Simulation summary

β-gallia, complex formed by a carbon-for-oxygen substitution and a silicon-for-gallium substitution, charge 0, spin 1/2, on the Ga site with 4 O at a mean 1.84 Å and the O site with 3 Ga at a mean 1.87 Å, about C1 symmetry, nucleus: O with 3 Ga at 1.85 to 1.94 Å, 2.97 Å from the atom with the most spin / HSE / ¹⁷O A-tensor eigenvalue of smallest magnitude: -5.82 MHz / intermediate-magnitude principal value of the ¹⁷O hyperfine tensor: -5.86 MHz / principal component of A(¹⁷O) with the largest absolute value: -18.6 MHz / A_iso^core(¹⁷O): 3.29 MHz
a-GaZnO (Ga:Zn = 1:1), Zn atom (neighbours O at 1.96, 2.00 and 2.02 Å; H at 1.65 Å; nearest metal Zn at 2.93 Å; 1.65 Å from the defect) at interstitial H (charge -1; as H on metal; nearest metals Zn at 1.7 Å, Zn at 1.7 Å, Zn at 3.2 Å, Ga at 3.3 Å and Ga at 3.3 Å) / r²SCAN (remark: such values missed their lab check; a learned potential made the glass; usually not the lowest form at this charge) / ⁶⁷Zn NQCC (C_Q): 15.3 MHz / quadrupolar asymmetry: 0.49